* ordered Cd₀.₂₅Zn₀.₇₅Te [I4̄2m, No. 121]: vdW-DF3-opt1 volume 29.3 Å³ per atom
* RbH₂I [Pmmn, No. 59]: rev-vdW-DF2 formation energy from the elements -0.85 eV atom⁻¹
* Cd₂Ni₃Pt₃ [Pmmm, No. 47]: PBEsol+DMFT largest long-lived d-shell local moment in the paramagnetic state 0.528 μ_B, largest instantaneous d-shell magnetic moment 1.031 μ_B, quasiparticle mass enhancement 2.547
* V₂S₃ [R3̄c, No. 167]: LAK density of states within about 0.2 eV of the Fermi energy 0.625 states/eV per atom
* C₈H₁₄O₄ [P1, No. 1], at 2 GPa: HSE06+D3(BJ) theoretical band gap E_g 6.73 eV
* orthorhombic HgO, -2.4% uniaxial strain along [010], other dimensions held: rev-vdW-DF2 optical absorption threshold at 10 per micron 2.416 eV, reflectance at 589 nm 24.43 %, real part of the complex refractive index at 589 nm 2.928, extinction coefficient k at 589 nm 0.263, real part of the complex refractive index at 193 nm 1.986, extinction coefficient k at 193 nm 1.241 [experimental value: unstrained HgO (Pnma): refractive index = 2.5 (293 K)]
* Sr4ZnCdPb4O2S12 [P-4]: GGA-PBEsol elastic constant C33 75.55 GPa, elastic constant C44 15.22 GPa, Poisson's ratio (Voigt–Reuss–Hill average) 0.313, longitudinal acoustic velocity (polycrystalline average) 3.632 km s⁻¹, S-wave velocity of the polycrystalline material 1.896 km s⁻¹, θ_D^el 214.6 K
* Al₃P₂As [Immm, No. 71]: SevenNet-l3i5 (machine-learned potential) B_0 89 GPa
* ordered CdSe₀.₅S₀.₅ [Pmc2₁, No. 26]: AM05 hole effective mass (harmonic mean over directions) 0.254 m_e
* CmPd₃ [Pm3̄m, No. 221], +1.5% uniaxial strain along [110]: HSE density of states within about 0.4 eV of the Fermi energy 0.230 states/eV per atom, largest atomic spin magnetic moment 6.801 μ_B
* C₈H₁₈As₂O₄ [C2/m, No. 12], at 4 GPa: r2SCAN+D3(BJ) theoretical direct gap E_g,dir 4.441 eV
* V₂BiGaO₈ [P1̄, No. 2]: LDA theoretical band gap E_g 1.82 eV